Computed values

LiCaRuGa3 (No. 160), +1.5% biaxial strain in the (0001) plane
functional: DFT-r2SCAN
lattice constant a: 5.525 Å
lattice constant c: 12.18 Å
density: 5.529 g/cm³
mean distance to the nearest neighbour: 2.697 Å
shortest distance from Ca to its first shell of neighbours: 3.045 Å
longest distance from Ca to its first shell of neighbours: 3.306 Å

SrCuF4 (No. 140)
functional: TASK
net moment: 0.17 μB/atom

YNaSTe (No. 160)
functional: PET-MAD-S 1.6 (machine-learned potential)
volume: 27.7 Å³/atom

NaLiIn2Se4 (No. 82)
functional: DFT-PBEsol
energy of formation: -0.79 eV/atom

MoP2 (No. 227)
functional: DFT-PBEsol
density of states within about 0.2 eV of the Fermi level: 0.755 states/eV per atom
elastic constant C11: 51.98 GPa
elastic constant C12: 48.69 GPa
elastic constant C44: -1.85 GPa

Nb11Os (No. 71)
functional: GFN1-xTB (tight binding)
remark: without LO-TO splitting
top optical phonon: 196 cm-1

Bi2Te3-type In2Te3, -2.4% uniaxial strain along [0001]
functional: HSE06+D3(BJ)
density of states within about 0.2 eV of the Fermi level: 0.164 states/eV per atom
energy relative to the unstrained cell: 2.435 meV/atom
uniaxial stress, positive in tension: -1.132 GPa

Y2PdAg (No. 123), -1% biaxial strain in the (110) plane
functional: DFT-r2SCAN
volume: 22.4 Å³/atom

MgCd3Hg2Se6 (No. 156)
functional: r2SCAN+D3(BJ)-ATM+SOC
volume: 28.2 Å³/atom

Zr2Co2Ag (Immm), +1.5% biaxial strain in the (001) plane
functional: DFT-r2SCAN
lattice constant a: 4.326 Å
lattice constant b: 5.357 Å
lattice constant c: 7.248 Å
density: 8.072 g/cm³
mean distance to the nearest neighbour: 2.459 Å
shortest distance from Ag to its first shell of neighbours: 2.680 Å

Sr4SnPbO8 (No. 12)
functional: DFT-r2SCAN
mean electron mass: 0.52 m_e

ZrMoV4 (No. 216)
functional: DFT-r2SCAN
volume: 15.2 Å³/atom

BaPdCdGa (No. 160), -1% uniaxial strain along [0001]
functional: DFT-r2SCAN
remark: without LO-TO splitting
top optical phonon: 164 cm-1

Ni2Ag3 (No. 166)
functional: HISS
calculated band gap: 0.00 eV

ScTiFe4 (No. 216)
functional: DFT-PBEsol
remark: doubtful
density of states within about 0.2 eV of the Fermi level: 0.901 states/eV per atom
spin polarisation near the Fermi level: 11.52 %
shear modulus (Hill average): 78.24 GPa
Young's modulus (Hill average): 201.7 GPa
elastic constant C11: 238.9 GPa
elastic constant C12: 119.2 GPa

PbLaAuSeTe2 (No. 63), on the lattice of PbLaAgSeTe2
functional: CAM-B3LYP
calculated smallest direct gap: 3.918 eV

MgZr3N (No. 47), -3.6% biaxial strain in the (100) plane
functional: DFT-HSE06
calculated band gap: 0.00 eV

Y2H2SOSe2 (Pm)
functional: AM05
remark: doubtful: it includes the strain energy of another functional's geometry
energy of mixing from YHOSe and YHSSe in the P21/m structure: 87.13 meV/atom

Lu4Se3S3 (Pmc21)
functional: PET-OMat-S (machine-learned potential)
remark: without LO-TO splitting
top optical phonon: 310 cm-1

K2CN2 (No. 12)
functional: rMS-RPBEl
volume: 19.9 Å³/atom

AgSnSb2 (No. 65)
functional: PET-MAD-S 1.6 (machine-learned potential)
bulk modulus: 62 GPa

MgZn3STe3 (No. 6)
functional: DFT-PBEsol
volume: 26.7 Å³/atom

GaAlPSb (P-4m2), at 1.5 GPa
functional: DFT-r2SCAN
change in volume: -2.070 %

HfTiO (No. 156), on the lattice of HfZrO
functional: DFT-HSE06
remark: without LO-TO splitting
top optical phonon: 340 cm-1